LiPoSeS [F222] / PBEsol / length of lattice vector c: 11.09 Å / calculated density: 5.897 g/cc / mean nearest-neighbour distance: 2.752 Å / mean separation ⟨d⟩ between lithium and its 6 closest neighbors: 2.843 Å